We ran r²SCAN on AuHPd (space group P4/mmm, tetragonal) and found that its shear modulus is 21 GPa and its Young's modulus is 62 GPa.